First-principles data

[r2SCAN+rVV10] tetragonal (P42/nmc) Hf0.5Zr0.5O2:Ba with Ba at a cation-site fraction of 3.12% and compensating V_O at an O-site fraction of 1.56%, film constrained in plane to the (001) net of the polar phase, biaxially strained by -2%, own lowest-energy orientation, alloy modeled by one Zr16Hf15BaO63 SQS (remark: the tetragonal cell is distorted, and is tetragonal only on average): mean Born charge of barium = 2.82 e, mean Born charge of hafnium = 5.26 e, mean Born charge of zirconium = 5.40 e, mean Born charge of oxygen = -2.67 e
[r2SCAN+rVV10] tetragonal (P42/nmc) ZrO2:Ba with Ba at a cation-site fraction of 3.12% and compensating V_O at an O-site fraction of 1.56%, film constrained in plane to the (001) net of the polar phase, biaxially strained by -1%, own lowest-energy orientation, alloy modeled by one Zr31BaO63 SQS: mean Born charge of barium = 2.84 e, mean Born charge of zirconium = 5.43 e, mean Born charge of oxygen = -2.71 e